BaCu2S3 (Cmcm, no. 63) by DFT-PBEsol → N(E) within ~0.4 eV of E_F 0.655 states/eV per atom